First-principles data

wadsleyite-type Mn<sub>2</sub>GeO<sub>4</sub> by r²SCAN -> calculated energy gap 0.5 eV
Ba5(BO3)3(CN) [C2221] by HSE -> calculated energy gap 5.1 eV